Calculated properties

- Hf₄ZrS₉Te (space group P3m1), +3% uniaxial strain along [11-20], other dimensions held: rVV10 (remark: without LO-TO splitting) highest-frequency Γ mode without LO–TO splitting 318 1/cm
- ZrVB₄ (space group P6/mmm), 2 + 2 superlattice: r²SCAN ρ 5.709 g/cm3, mean distance to the closest neighbouring atom 1.990 Å, a-axis length 3.080 Å, c-axis lattice parameter 13.13 Å, mean Zr–neighbor distance (12 nearest neighbors) 2.530 Å, mean V–neighbor distance (12 nearest neighbors) 2.316 Å
- Ba₄BiTaO₈ (space group Cmmm): PBEsol formation enthalpy -2.6 eV/atom
- Zr₂CoNi (space group P2₁/m): r²SCAN shortest Zr–neighbor distance in the first coordination shell 2.615 Å, maximum first-shell bond length around zirconium 2.798 Å
- stannite Cu₂CdSiTe₄, -1% uniaxial strain along [100]: HSE06 computed minimum direct band gap 1.302 eV, energy relative to the unstrained structure 0.360 meV/atom, uniaxial stress σ (positive in tension) -0.404 GPa
- In₄Ga₂P₃As₃ (space group P3m1), at 1 GPa: HSE06 (remark: without LO-TO splitting) highest-frequency Γ mode without LO–TO splitting 375 1/cm
- CdPb₃S₃Se (space group R3m): PBEsol computed minimum direct band gap 0.498 eV
- TiNbCuAl₃ (space group R3m): LDA formation enthalpy -0.4 eV/atom